* Ca4Au4AsPBi2 (P3m1): PBEsol formation energy -0.73 eV/atom
* CoGaB2O6 (R-3), spins alternating (10-10) planes: r2SCAN largest spin moment on one atom 3.083 μB
* V2CuGa (No. 40): SevenNet-0 (machine-learned potential) formation energy -0.04 eV/atom
* NiCu3Al3 (No. 160): PET-OMat-S (machine-learned potential) elastic constant C44 40.11 GPa, Poisson's ratio (Hill average) 0.342, longitudinal speed of sound in a polycrystal 5.414 km/s, transverse speed of sound in a polycrystal 2.650 km/s, elastic Debye temperature 376.5 K
* Ga6SbN2As5 (Cm): B1WC theoretical smallest direct gap 0.923 eV
* Zr2Te (No. 63), +1.5% biaxial strain in the (010) plane: HSE06 theoretical band gap 0.00 eV
* α-CW2 (P-3m1): r²SCAN+SOC density of states within about 0.2 eV of the Fermi level 0.458 states/eV per atom
* ordered Zn0.75Cd0.25GeAs1.5Sb0.5 (No. 1): PBEsol volume 24.5 Å³/atom